First-principles data

crystal, case, method, remark, solution energy (against bulk Ag) [eV], solution energy at the easiest hop's saddle (against bulk Ag) [eV]
Ag atom inserted into amorphous Ru₇₀Ta₃₀, "largest interstitial voids as initial sites, relaxed, arithmetic mean over sites", RPBE on r2SCAN geometries, not checked against measurements; a learned potential made the glass, 1.46, 3.13